Computed values

1. additional Na atom in carbon-doped oxide (SiCOH) with one methyl per Si atom, net charge +1, Fermi energy at midgap, cell average over ground-state sites: DD-PBE0 on r²SCAN geometries (remark: not checked against measurements; the glass is a bond-switching model) solution energy (against a free Na atom) -2.59 eV
2. bare Cu(111), reaction [C2H5O]* + Hf(NMe2)4 → NMe2* + [C2H5O]Hf(NMe2)3 (Hf(NMe2)4 = tetrakis(dimethylamido)hafnium) at a full inhibitor layer of ethanol (bound by EtOH → C2H5O* + ½ H2; 4.7 per nm²), 1.48 nm² cell, gas at 10 Pa: transition-state theory on optB88-vdW//r²SCAN+rVV10 (remark: not checked against measurements; from a constrained structure, not a true saddle; with estimated vibrations) Arrhenius activation energy of the reaction from the adsorbed state (250 °C) 0.58 eV, log10 of the rate constant of the reaction from the adsorbed state in s⁻¹ (250 °C) 4.3, log10 of the reaction probability per collision (250 °C) -7.9
3. a-TiO2 (4.1 OH/nm²), reaction AcOH → OAc* + H* (by O-H scission; AcOH = acetic acid), A = 1.46 nm² per cell: optB88-vdW//r²SCAN+rVV10 (remark: not checked against measurements; one patch of a glass that a learned potential made) reaction energy (from the separated reactants to the adsorbed products) -1.16 eV
4. amorphous HfSiO4, reaction Hf-O + H2O → Hf-OH + H-O of one molecule with one Hf-O bond, at one 2.24 Å bond picked as typical, with the attacked Hf bonded to 6 O, and the leaving O to 1 Si and 2 Hf at angles of 104° and 127° to the bond: PBE0-D3(BJ) on r²SCAN+rVV10 geometries (remark: not checked against measurements; a learned potential made the glass; other bonds change too; the search is unsure in glasses with a metal) energy of the molecule beside the bond before it reacts (relative to the free gas and the empty glass) -0.74 eV
5. aqueous conversion of [Fe(NO3)2(H2O)4]⁺ (octahedral, sextet, ligand bound by 2 O) to [Fe(NO3)2(H2O)3]⁺ (pentagonal bipyramidal, sextet, ligand bound by 4 O), balanced by liquid water; ligand, in any protonation state: nitrate: ωB97M-V/SMD//B3LYP-D4 with no outer waters (remark: not checked against measurements) standard Gibbs energy change at 25 °C -21.0 kJ/mol
6. diamond cubic Si (space group Fd-3m), Bi on Si's site next to interstitial N, charge +2, Cs symmetry, atom: the defect's N, with 3 Si as neighbours: r2SCAN single-atom (Einstein) wavenumber (stiffest axis, with all other atoms held) 783 cm-1, single-atom (Einstein) wavenumber (middle axis, with all other atoms held) 741 cm-1, single-atom (Einstein) wavenumber (softest axis, with all other atoms held) 261 cm-1
7. layer-ordered wurtzite AlN with In on 25% of cation sites, filling one basal plane after the next adjacent one, Al36In12N48 cell at its equilibrium lattice parameters: r²SCAN+rVV10 (remark: not checked against measurements) lattice constant a 3.198 Å, lattice constant c 5.226 Å
8. ferroelectric orthorhombic hafnium(IV) oxide, Si_Hf, charge -1, spin 1/2, about C1 symmetry, nucleus: O with 3 Hf at 2.07 to 2.19 Å, 2.55 Å from the atom with the most spin: HSE06 (remark: the electron may be partly the host's own) net p spin on the atom (in its PAW sphere) 0.015 electrons